Calculated properties

## gas-phase reaction SiHMe(OEt)2 + NH3 → SiHMe(NH2)(OEt) + EtOH
CCSD(T)//PBE0-D3(BJ) results
remark: not checked against measurements; the barrier from the reactants' complex may be much higher
Δ‡H (one step, 298 K, from separated reactants): 119.7 kJ/mol